Computed values

1. LaH2I (space group R-3m): r2SCAN+rVV10 hole mass (harmonic mean over directions) 1.422 m_e